crystal & symmetry & system & functional & energy relative to the Ibam ordering [meV per atom] \\
\hline
LiGaSe2 & P4/nmm & Pccm order with 0% unlike pairs & RPA@r²SCAN & 403.3 \\